DFT results

compound, space group, functional, remark, result
SrCaNF, R3m, DFT (r2SCAN), doubtful, directional harmonic mean hole mass ⟨1/mh*⟩⁻¹ 3.090 m0
C15 TiCo2, Fd-3m, DFT-LDA, -, DOS within ~0.4 eV of EF 1.423 states/eV per atom